Calculated properties

YNbSi4 (Amm2), neutral C in an interstitial position, 30-site supercell, all Δμ = 0 relative to the elemental phases by PBEsol => formation energy 2.76 eV